Relaxed structures from a DFT study of Zr at the coincidence interface of Ru(0001) with Ta-terminated WC-type TaN(0001)

They can include metastable forms and reference structures, such as a clean host or a free molecule. Learned potentials proposed many of the starting structures, and made any amorphous part.

A periodic cell (N39Ru95Ta52Zr), relaxed in r2SCAN with the first 42 atoms held:
187
Lattice="10.8172 0 0 -5.4086 9.368 0 -5.4086 3.1227 23.8692" pbc="T T T"
Ru -0.046 1.542 0.071
Ru 8.016 1.461 0.108
Ru 2.66 1.69 0.108
Ru -1.348 3.868 0.1
Ru 1.404 4 0.096
Ru -2.651 6.147 0.096
Ru -0.004 6.244 0.089
Ru 5.537 6.213 0.108
Ru 2.725 6.268 0.1
Ru -4.056 8.632 0.071
Ru -1.39 8.596 0.1
Ru 1.235 8.585 0.096
Ru 4.089 8.559 0.071
Ru 5.303 1.584 0.248
Ru 6.787 3.802 0.248
Ru 4.124 3.978 0.248
N 0.848 2.87 20.222
N -6.237 6.509 20.219
N -3.352 7.193 20.222
N 2.492 8.669 20.222
N -5.413 9.367 20.196
N -2.526 10.082 20.219
N -7.475 11.509 20.219
N 3.747 3.616 20.254
N -4.156 4.309 20.254
N -1.231 5.017 20.259
N 1.672 5.795 20.259
N -0.453 7.92 20.259
N 0.396 10.807 20.254
Ta 5.404 3.121 21.706
Ta -2.441 3.787 21.707
Ta 0.52 4.522 21.709
Ta 3.342 5.363 21.707
Ta -4.619 5.99 21.709
Ta -1.757 6.651 21.709
Ta 1.225 7.559 21.709
Ta -6.657 8.221 21.673
Ta -3.798 8.862 21.673
Ta -0.914 9.583 21.707
Ta -8.734 10.367 21.709
Ta -5.783 11.017 21.673
Ta -2.886 11.743 21.709
Ru -1.389 2.308 2.248
Ru -0.013 4.678 2.222
Ru -1.367 7.032 2.223
Ru 1.349 7.029 2.215
Ru 4.091 7.022 2.248
Ru -5.418 9.366 2.231
Ru 6.742 2.3 2.321
Ru 1.31 2.35 2.263
Ru 4.011 2.368 2.321
Ru -2.701 4.664 2.272
Ru 2.707 4.705 2.264
Ru 5.439 4.704 2.317
Ru -4.046 7.051 2.255
Ru 2.7 9.336 2.255
Ru -2.734 9.411 2.25
Ru -0.034 9.367 2.269
Ru 1.335 3.905 4.342
Ru -2.708 6.26 4.35
Ru -0.019 6.256 4.327
Ru 8.089 1.538 4.366
Ru -0.016 1.557 4.355
Ru 2.669 1.573 4.384
Ru 5.384 1.561 4.409
Ru -1.365 3.893 4.383
Ru 4.044 3.916 4.404
Ru 6.748 3.886 4.394
Ru 2.699 6.252 4.361
Ru 5.407 6.262 4.38
Ru -4.067 8.598 4.368
Ru -1.376 8.592 4.362
Ru 1.336 8.579 4.358
Ru 4.047 8.578 4.367
Ru -1.383 2.302 6.484
Ru 4.03 2.342 6.544
Ru 1.303 2.354 6.546
Ru -2.752 4.717 6.477
Ru -0.008 4.698 6.465
Ru 2.675 4.675 6.518
Ru 5.385 4.692 6.539
Ru -4.069 7.045 6.53
Ru -1.376 7.041 6.506
Ru 1.342 7.018 6.494
Ru 4.047 7.022 6.535
Ru -5.427 9.369 6.524
Ru -2.729 9.388 6.531
Ru -0.007 9.371 6.52
Ru 2.691 9.354 6.532
Ru 6.757 2.351 6.552
Ru 1.316 3.896 8.626
Ru 2.698 6.213 8.618
Ru -2.732 6.336 8.645
Ru -0.018 6.286 8.583
Ru 1.359 8.55 8.62
Ru -1.365 8.638 8.614
Ru -0.022 1.51 8.664
Ru 8.045 1.467 8.673
Ru 2.645 1.591 8.67
Ru 5.395 1.571 8.665
Zr -1.429 3.867 8.707
Ru 4.012 3.906 8.665
Ru 6.671 3.913 8.675
Ru 5.418 6.256 8.665
Ru -4.084 8.618 8.655
Ru 4.051 8.574 8.655
Ru 1.343 6.897 10.674
Ru -1.298 7.135 10.684
Ru 1.196 2.398 10.825
Ru 4.062 2.362 10.818
Ru 6.702 2.399 10.83
Ru 2.614 4.609 10.79
Ru 5.319 4.641 10.818
Ru -0.215 4.75 10.81
Ru 4.058 6.953 10.813
Ru -3.996 7.133 10.831
Ru 2.678 9.213 10.827
Ru 0.063 9.38 10.758
Ru -2.694 9.453 10.816
Ru -1.475 2.257 10.925
Ru -2.914 4.845 10.89
Ru -5.449 9.364 10.852
Ta 2.543 2.358 13.071
Ta 5.435 3.119 13.095
Ta -2.376 3.779 13.077
Ta 0.561 4.525 13.102
Ta 3.358 5.362 13.078
Ta -4.603 5.994 13.08
Ta -1.724 6.641 13.095
Ta 1.233 7.56 13.083
Ta -6.648 8.22 13.096
Ta -3.782 8.858 13.1
Ta -0.898 9.573 13.074
Ta 2.11 10.361 13.079
Ta -5.748 11.01 13.117
N 3.763 3.609 14.532
N -4.138 4.308 14.534
N -1.201 5.019 14.545
N 1.687 5.799 14.541
N -0.435 7.915 14.535
N 0.413 10.805 14.535
N -2.047 2.14 14.575
N 0.866 2.871 14.576
N 4.588 6.507 14.567
N -3.34 7.187 14.563
N 2.508 8.673 14.565
N -5.399 9.361 14.589
N -2.511 10.073 14.564
Ta 2.51 2.403 15.959
Ta 5.418 3.12 15.956
Ta -2.48 3.831 15.959
Ta 0.436 4.565 15.965
Ta 3.342 5.292 15.957
Ta -4.565 5.994 15.959
Ta -1.656 6.713 15.958
Ta 1.25 7.451 15.957
Ta -6.652 8.167 15.966
Ta -3.739 8.877 15.967
Ta -0.835 9.603 15.956
Ta 2.082 10.326 15.96
Ta -5.81 11.046 15.972
N 0.846 2.887 17.398
N 3.752 3.607 17.395
N -4.152 4.315 17.395
N -1.237 5.038 17.398
N 1.671 5.771 17.398
N -6.234 6.481 17.393
N -3.321 7.192 17.395
N -0.418 7.921 17.396
N 2.49 8.647 17.395
N -5.404 9.364 17.394
N -2.491 10.088 17.394
N 0.413 10.806 17.395
N -7.487 11.527 17.395
Ta 5.409 3.12 18.834
Ta -2.489 3.834 18.831
Ta 0.426 4.567 18.837
Ta 3.332 5.292 18.831
Ta -4.572 5.996 18.828
Ta -1.664 6.714 18.836
Ta 1.24 7.449 18.835
Ta -6.66 8.168 18.817
Ta -3.745 8.88 18.817
Ta -0.841 9.603 18.83
Ta -8.744 10.327 18.828
Ta -5.82 11.048 18.818
Ta -2.908 11.774 18.828

A periodic cell (N39Ru95Ta52Zr), relaxed in r2SCAN with the first 42 atoms held:
187
Lattice="10.8172 0 0 -5.4086 9.368 0 -5.4086 3.1227 23.8692" pbc="T T T"
Ru -0.046 1.542 0.071
Ru 8.016 1.461 0.108
Ru 2.66 1.69 0.108
Ru -1.348 3.868 0.1
Ru 1.404 4 0.096
Ru -2.651 6.147 0.096
Ru -0.004 6.244 0.089
Ru 5.537 6.213 0.108
Ru 2.725 6.268 0.1
Ru -4.056 8.632 0.071
Ru -1.39 8.596 0.1
Ru 1.235 8.585 0.096
Ru 4.089 8.559 0.071
Ru 5.303 1.584 0.248
Ru 6.787 3.802 0.248
Ru 4.124 3.978 0.248
N 0.848 2.87 20.222
N -6.237 6.509 20.219
N -3.352 7.193 20.222
N 2.492 8.669 20.222
N -5.413 9.367 20.196
N -2.526 10.082 20.219
N -7.475 11.509 20.219
N 3.747 3.616 20.254
N -4.156 4.309 20.254
N -1.231 5.017 20.259
N 1.672 5.795 20.259
N -0.453 7.92 20.259
N 0.396 10.807 20.254
Ta 5.404 3.121 21.706
Ta -2.441 3.787 21.707
Ta 0.52 4.522 21.709
Ta 3.342 5.363 21.707
Ta -4.619 5.99 21.709
Ta -1.757 6.651 21.709
Ta 1.225 7.559 21.709
Ta -6.657 8.221 21.673
Ta -3.798 8.862 21.673
Ta -0.914 9.583 21.707
Ta -8.734 10.367 21.709
Ta -5.783 11.017 21.673
Ta -2.886 11.743 21.709
Ru -1.385 2.296 2.245
Ru -0.007 4.669 2.215
Ru -1.362 7.019 2.216
Ru 1.352 7.018 2.217
Ru 4.093 7.012 2.246
Ru -5.416 9.357 2.23
Ru -2.73 9.399 2.24
Ru 1.315 2.341 2.256
Ru 6.749 2.289 2.323
Ru 4.012 2.36 2.314
Ru -2.697 4.655 2.265
Ru 2.708 4.694 2.266
Ru 5.444 4.692 2.317
Ru -4.041 7.038 2.251
Ru 2.706 9.326 2.254
Ru -0.029 9.356 2.264
Ru -2.705 6.233 4.348
Ru -0.006 6.224 4.336
Ru -1.37 8.57 4.349
Ru -0.015 1.542 4.357
Ru 5.387 1.538 4.396
Ru 8.108 1.52 4.379
Ru 2.673 1.552 4.371
Ru -1.36 3.877 4.351
Ru 1.338 3.892 4.355
Ru 4.046 3.898 4.401
Ru 6.76 3.876 4.401
Ru 2.703 6.231 4.36
Ru 5.413 6.243 4.373
Ru -4.063 8.581 4.356
Ru 1.344 8.558 4.354
Ru 4.057 8.56 4.359
Ru -1.368 2.316 6.508
Ru 1.325 2.316 6.531
Ru 4.024 2.325 6.516
Ru 6.752 2.312 6.54
Ru -0.029 4.641 6.5
Ru 2.688 4.647 6.533
Ru -2.706 4.669 6.494
Ru 5.381 4.667 6.515
Ru -4.067 7.021 6.518
Ru -1.362 7.012 6.484
Ru 1.356 6.992 6.508
Ru 4.058 6.997 6.527
Ru -5.42 9.343 6.518
Ru 0.008 9.322 6.497
Ru 2.697 9.306 6.511
Ru -2.723 9.354 6.512
Ru -0.04 1.522 8.638
Ru 5.362 1.495 8.588
Ru 8.125 1.47 8.609
Ru -1.429 3.851 8.616
Ru 1.304 3.855 8.622
Ru 6.735 3.918 8.606
Ru -2.723 6.247 8.581
Ru -0.013 6.198 8.556
Ru 2.721 6.183 8.628
Ru 1.372 8.536 8.638
Ru 4.062 8.54 8.65
Ru -4.068 8.587 8.648
Ru -1.352 8.583 8.588
Ru 2.668 1.54 8.652
Ru 4.05 3.855 8.679
Ru 5.423 6.226 8.651
Ru -1.306 7.019 10.606
Zr 6.745 2.309 10.722
Ru -0.131 4.672 10.658
Ru 1.34 6.859 10.684
Ru -1.395 2.316 10.83
Ru 1.261 2.341 10.819
Ru 3.987 2.323 10.817
Ru 2.661 4.56 10.777
Ru -2.734 4.785 10.792
Ru 4.093 6.921 10.816
Ru -3.993 7.043 10.787
Ru 0.035 9.212 10.792
Ru -5.433 9.345 10.841
Ru -2.638 9.376 10.802
Ru 5.329 4.668 10.859
Ru 2.715 9.152 10.855
Ta 2.515 2.403 13.098
Ta 5.367 3.159 13.147
Ta -2.412 3.82 13.085
Ta 0.538 4.568 13.076
Ta 3.325 5.402 13.079
Ta -4.598 6.02 13.086
Ta -1.725 6.703 13.067
Ta 1.237 7.581 13.094
Ta -6.636 8.226 13.1
Ta -3.778 8.888 13.085
Ta -0.853 9.678 13.097
Ta 2.124 10.332 13.137
Ta -5.765 11.032 13.105
N -4.142 4.332 14.545
N -1.219 5.05 14.525
N 1.673 5.824 14.546
N -0.436 7.951 14.53
N -2.048 2.163 14.576
N 0.855 2.896 14.566
N 3.755 3.641 14.552
N 4.587 6.526 14.568
N -3.342 7.216 14.555
N 2.508 8.689 14.58
N -5.401 9.38 14.583
N -2.518 10.1 14.565
N 0.405 10.829 14.575
Ta -1.661 6.735 15.949
Ta 2.5 2.424 15.968
Ta 5.415 3.139 15.977
Ta -2.484 3.852 15.961
Ta 0.427 4.586 15.955
Ta 3.334 5.311 15.963
Ta -4.567 6.014 15.962
Ta 1.243 7.468 15.963
Ta -6.653 8.184 15.97
Ta -3.743 8.898 15.963
Ta -0.841 9.622 15.967
Ta 2.079 10.347 15.98
Ta -5.814 11.065 15.969
N 0.839 2.903 17.396
N 3.747 3.622 17.402
N -4.152 4.33 17.401
N -1.24 5.053 17.395
N 1.664 5.783 17.399
N -6.237 6.494 17.395
N -3.322 7.206 17.392
N -0.423 7.934 17.397
N 2.488 8.659 17.401
N -5.405 9.378 17.392
N -2.496 10.101 17.396
N 0.41 10.819 17.408
N -7.487 11.541 17.399
Ta 5.407 3.128 18.841
Ta -2.489 3.842 18.833
Ta 0.423 4.574 18.836
Ta 3.329 5.299 18.833
Ta -4.573 6.004 18.829
Ta -1.666 6.721 18.834
Ta 1.238 7.456 18.837
Ta -6.661 8.174 18.819
Ta -3.747 8.887 18.817
Ta -0.844 9.61 18.835
Ta -8.745 10.333 18.834
Ta -5.821 11.055 18.819
Ta -2.911 11.781 18.831

A periodic cell (N39Ru95Ta52Zr), relaxed in r2SCAN with the first 42 atoms held:
187
Lattice="10.8172 0 0 -5.4086 9.368 0 -5.4086 3.1227 23.8692" pbc="T T T"
Ru -0.046 1.542 0.071
Ru 8.016 1.461 0.108
Ru 2.66 1.69 0.108
Ru -1.348 3.868 0.1
Ru 1.404 4 0.096
Ru -2.651 6.147 0.096
Ru -0.004 6.244 0.089
Ru 5.537 6.213 0.108
Ru 2.725 6.268 0.1
Ru -4.056 8.632 0.071
Ru -1.39 8.596 0.1
Ru 1.235 8.585 0.096
Ru 4.089 8.559 0.071
Ru 5.303 1.584 0.248
Ru 6.787 3.802 0.248
Ru 4.124 3.978 0.248
N 0.848 2.87 20.222
N -6.237 6.509 20.219
N -3.352 7.193 20.222
N 2.492 8.669 20.222
N -5.413 9.367 20.196
N -2.526 10.082 20.219
N -7.475 11.509 20.219
N 3.747 3.616 20.254
N -4.156 4.309 20.254
N -1.231 5.017 20.259
N 1.672 5.795 20.259
N -0.453 7.92 20.259
N 0.396 10.807 20.254
Ta 5.404 3.121 21.706
Ta -2.441 3.787 21.707
Ta 0.52 4.522 21.709
Ta 3.342 5.363 21.707
Ta -4.619 5.99 21.709
Ta -1.757 6.651 21.709
Ta 1.225 7.559 21.709
Ta -6.657 8.221 21.673
Ta -3.798 8.862 21.673
Ta -0.914 9.583 21.707
Ta -8.734 10.367 21.709
Ta -5.783 11.017 21.673
Ta -2.886 11.743 21.709
Ru -1.39 2.307 2.242
Ru -0.013 4.679 2.214
Ru -1.369 7.032 2.216
Ru 1.346 7.029 2.216
Ru -5.42 9.37 2.231
Ru -2.735 9.411 2.245
Ru 6.741 2.299 2.317
Ru 1.311 2.352 2.256
Ru 4.009 2.37 2.316
Ru -2.703 4.665 2.262
Ru 2.703 4.705 2.265
Ru 5.437 4.704 2.316
Ru 4.087 7.024 2.254
Ru -4.048 7.051 2.256
Ru 2.7 9.339 2.257
Ru -0.036 9.368 2.265
Ru -2.713 6.25 4.349
Ru -0.023 6.246 4.333
Ru 8.096 1.546 4.371
Ru -0.026 1.566 4.357
Ru 2.67 1.573 4.377
Ru 5.377 1.56 4.401
Ru -1.37 3.896 4.351
Ru 1.326 3.91 4.352
Ru 4.041 3.917 4.402
Ru 6.752 3.895 4.397
Ru 2.692 6.252 4.359
Ru 5.406 6.26 4.375
Ru -4.069 8.602 4.364
Ru -1.379 8.597 4.359
Ru 1.331 8.581 4.352
Ru 4.045 8.585 4.365
Ru -1.388 2.339 6.516
Ru 1.312 2.348 6.53
Ru 4.027 2.349 6.55
Ru 6.738 2.342 6.537
Ru -2.731 4.697 6.507
Ru -0.044 4.675 6.494
Ru 2.676 4.666 6.503
Ru 5.376 4.678 6.52
Ru 1.328 7.033 6.476
Ru 4.038 7.027 6.525
Ru -4.066 7.06 6.506
Ru -1.382 7.051 6.488
Ru -5.414 9.381 6.501
Ru -2.734 9.391 6.536
Ru -0.011 9.374 6.525
Ru 2.674 9.364 6.511
Ru -0.045 6.245 8.538
Ru 8.081 1.536 8.642
Ru -0.051 1.558 8.643
Ru -1.426 3.895 8.617
Ru 1.283 3.9 8.614
Ru 6.723 3.914 8.649
Ru 2.652 6.201 8.573
Ru 5.442 6.247 8.586
Ru -2.735 6.289 8.6
Ru -1.365 8.636 8.611
Ru 1.363 8.56 8.625
Ru 4.058 8.623 8.59
Ru 2.651 1.595 8.661
Ru 5.389 1.565 8.663
Ru 4.019 3.926 8.689
Ru -4.095 8.619 8.669
Ru -1.326 7.106 10.639
Ru -0.146 4.733 10.675
Ru 1.259 6.904 10.671
Zr 4.04 6.945 10.707
Ru -1.461 2.332 10.806
Ru 1.201 2.399 10.822
Ru 4.073 2.366 10.811
Ru 6.708 2.359 10.818
Ru 2.592 4.548 10.836
Ru -2.797 4.77 10.754
Ru 2.67 9.318 10.799
Ru 0.067 9.351 10.766
Ru -2.693 9.456 10.803
Ru 5.415 4.601 10.851
Ru -3.936 7.118 10.864
Ru -5.397 9.425 10.86
Ta 2.527 2.347 13.076
Ta 5.415 3.104 13.111
Ta -2.419 3.79 13.066
Ta 0.53 4.525 13.085
Ta 3.372 5.319 13.131
Ta -4.615 5.972 13.09
Ta -1.719 6.639 13.075
Ta 1.278 7.562 13.071
Ta -3.778 8.851 13.107
Ta -0.901 9.568 13.076
Ta 2.105 10.37 13.087
Ta -5.765 11.029 13.099
Ta -6.619 8.234 13.169
N -4.143 4.298 14.543
N -1.207 5.015 14.532
N 1.685 5.792 14.538
N -0.427 7.908 14.521
N 0.412 10.796 14.545
N -2.048 2.146 14.568
N 0.865 2.865 14.566
N 3.757 3.6 14.552
N 4.602 6.499 14.602
N -3.332 7.181 14.564
N 2.516 8.674 14.577
N -5.391 9.37 14.595
N -2.511 10.067 14.57
Ta 2.508 2.399 15.963
Ta 5.417 3.112 15.966
Ta -2.48 3.83 15.956
Ta 0.434 4.564 15.956
Ta 3.341 5.289 15.975
Ta -4.561 5.991 15.97
Ta -1.654 6.71 15.952
Ta 1.251 7.447 15.956
Ta -6.649 8.165 15.985
Ta -3.734 8.875 15.971
Ta -0.833 9.597 15.957
Ta 2.083 10.326 15.964
Ta -5.809 11.049 15.969
N 0.845 2.888 17.395
N 3.751 3.603 17.402
N -4.15 4.312 17.399
N -1.236 5.036 17.395
N 1.667 5.769 17.399
N -6.233 6.48 17.405
N -3.317 7.19 17.396
N -0.417 7.918 17.395
N 2.49 8.647 17.399
N -5.402 9.366 17.398
N -2.49 10.085 17.396
N 0.413 10.802 17.399
N -7.486 11.527 17.395
Ta 5.409 3.119 18.837
Ta -2.488 3.834 18.831
Ta 0.425 4.566 18.836
Ta 3.331 5.291 18.836
Ta -4.571 5.995 18.832
Ta -1.663 6.713 18.834
Ta 1.24 7.449 18.836
Ta -6.659 8.168 18.823
Ta -3.744 8.88 18.819
Ta -0.841 9.602 18.831
Ta -8.744 10.326 18.83
Ta -5.82 11.048 18.819
Ta -2.908 11.773 18.83

A periodic cell (N39Ru95Ta52Zr), relaxed in r2SCAN with the first 42 atoms held:
187
Lattice="10.8172 0 0 -5.4086 9.368 0 -5.4086 3.1227 23.8692" pbc="T T T"
Ru -0.046 1.542 0.071
Ru 8.016 1.461 0.108
Ru 2.66 1.69 0.108
Ru -1.348 3.868 0.1
Ru 1.404 4 0.096
Ru -2.651 6.147 0.096
Ru -0.004 6.244 0.089
Ru 5.537 6.213 0.108
Ru 2.725 6.268 0.1
Ru -4.056 8.632 0.071
Ru -1.39 8.596 0.1
Ru 1.235 8.585 0.096
Ru 4.089 8.559 0.071
Ru 5.303 1.584 0.248
Ru 6.787 3.802 0.248
Ru 4.124 3.978 0.248
N 0.848 2.87 20.222
N -6.237 6.509 20.219
N -3.352 7.193 20.222
N 2.492 8.669 20.222
N -5.413 9.367 20.196
N -2.526 10.082 20.219
N -7.475 11.509 20.219
N 3.747 3.616 20.254
N -4.156 4.309 20.254
N -1.231 5.017 20.259
N 1.672 5.795 20.259
N -0.453 7.92 20.259
N 0.396 10.807 20.254
Ta 5.404 3.121 21.706
Ta -2.441 3.787 21.707
Ta 0.52 4.522 21.709
Ta 3.342 5.363 21.707
Ta -4.619 5.99 21.709
Ta -1.757 6.651 21.709
Ta 1.225 7.559 21.709
Ta -6.657 8.221 21.673
Ta -3.798 8.862 21.673
Ta -0.914 9.583 21.707
Ta -8.734 10.367 21.709
Ta -5.783 11.017 21.673
Ta -2.886 11.743 21.709
Ru -1.382 2.301 2.244
Ru -0.005 4.678 2.222
Ru -1.357 7.028 2.222
Ru 1.354 7.023 2.222
Ru 4.101 7.021 2.244
Ru -5.412 9.365 2.235
Ru -2.727 9.408 2.244
Ru 1.318 2.346 2.257
Ru 6.751 2.297 2.321
Ru 4.02 2.368 2.321
Ru -2.696 4.661 2.27
Ru 2.714 4.701 2.269
Ru 5.447 4.698 2.322
Ru -4.038 7.047 2.257
Ru 2.712 9.336 2.258
Ru -0.026 9.367 2.269
Ru -1.365 3.886 4.345
Ru 1.358 3.905 4.347
Ru -2.704 6.234 4.347
Ru 2.722 6.239 4.346
Ru -1.359 8.6 4.345
Ru 1.343 8.587 4.346
Ru 8.113 1.538 4.379
Ru -0.013 1.552 4.368
Ru 2.685 1.568 4.379
Ru 5.397 1.552 4.411
Ru 4.056 3.913 4.411
Ru 6.77 3.892 4.411
Ru -0.001 6.242 4.357
Ru 5.425 6.255 4.38
Ru -4.057 8.598 4.368
Ru 4.066 8.577 4.369
Ru -0.012 4.63 6.446
Ru 1.403 7.036 6.446
Ru -1.388 7.058 6.447
Ru -1.367 2.329 6.524
Ru 1.34 2.335 6.534
Ru 4.049 2.336 6.546
Ru 6.767 2.332 6.546
Ru -2.693 4.696 6.535
Ru 2.688 4.682 6.536
Ru 5.412 4.689 6.545
Ru -4.051 7.035 6.532
Ru 4.073 7.013 6.526
Ru 0.008 9.35 6.536
Ru -5.409 9.365 6.536
Ru -2.704 9.382 6.526
Ru 2.713 9.355 6.533
Ru 1.343 3.848 8.633
Zr 0.004 6.241 8.581
Ru -2.74 6.276 8.632
Ru 1.402 8.599 8.633
Ru 8.116 1.518 8.664
Ru -0.029 1.553 8.662
Ru 2.672 1.574 8.664
Ru 5.422 1.553 8.665
Ru -1.414 3.834 8.652
Ru 4.049 3.889 8.664
Ru 6.759 3.912 8.664
Ru 2.795 6.219 8.654
Ru 5.445 6.262 8.663
Ru -4.043 8.611 8.662
Ru 4.076 8.559 8.662
Ru -1.375 8.67 8.655
Ru -0.149 4.724 10.749
Ru -1.443 2.308 10.829
Ru 4.105 2.344 10.819
Ru 1.247 2.379 10.833
Ru 6.733 2.375 10.818
Ru 2.668 4.592 10.777
Ru 5.392 4.636 10.818
Ru -2.756 4.758 10.778
Ru 1.395 6.867 10.755
Ru 4.135 6.957 10.831
Ru -3.964 7.094 10.832
Ru -1.232 7.125 10.751
Ru 2.724 9.25 10.835
Ru -5.407 9.364 10.842
Ru 0.097 9.371 10.781
Ru -2.684 9.458 10.832
Ta 2.526 2.364 13.079
Ta 5.405 3.122 13.096
Ta -2.432 3.788 13.082
Ta 0.539 4.518 13.091
Ta 3.335 5.37 13.081
Ta -4.631 5.995 13.078
Ta -1.774 6.638 13.091
Ta 1.217 7.578 13.092
Ta -6.662 8.225 13.099
Ta -3.801 8.856 13.099
Ta -0.915 9.576 13.083
Ta 2.092 10.375 13.078
Ta -5.777 11.018 13.099
N 3.747 3.616 14.535
N -4.157 4.31 14.535
N -1.227 5.023 14.538
N 1.665 5.797 14.539
N -0.453 7.914 14.539
N 0.396 10.808 14.535
N -2.061 2.145 14.567
N 0.853 2.866 14.568
N 4.573 6.513 14.568
N -3.359 7.191 14.569
N 2.492 8.675 14.569
N -5.413 9.367 14.587
N -2.526 10.074 14.568
Ta 2.496 2.405 15.96
Ta 5.404 3.122 15.957
Ta -2.493 3.833 15.957
Ta 0.421 4.567 15.959
Ta 3.328 5.294 15.958
Ta -4.58 5.998 15.96
Ta -1.67 6.714 15.96
Ta 1.235 7.451 15.96
Ta -6.665 8.171 15.968
Ta -3.752 8.881 15.968
Ta -0.848 9.605 15.958
Ta 2.07 10.329 15.96
Ta -5.823 11.049 15.967
N 0.836 2.889 17.395
N 3.743 3.609 17.395
N -4.16 4.316 17.395
N -1.246 5.039 17.397
N 1.66 5.772 17.397
N -6.244 6.483 17.394
N -3.33 7.194 17.395
N -0.428 7.922 17.398
N 2.481 8.65 17.395
N -5.413 9.367 17.393
N -2.5 10.089 17.395
N 0.404 10.807 17.396
N -7.495 11.528 17.394
Ta 5.404 3.121 18.834
Ta -2.493 3.835 18.831
Ta 0.421 4.567 18.836
Ta 3.326 5.293 18.831
Ta -4.577 5.997 18.828
Ta -1.669 6.714 18.836
Ta 1.235 7.45 18.836
Ta -6.664 8.169 18.817
Ta -3.75 8.882 18.817
Ta -0.846 9.604 18.831
Ta -8.749 10.328 18.828
Ta -5.824 11.05 18.817
Ta -2.913 11.775 18.828
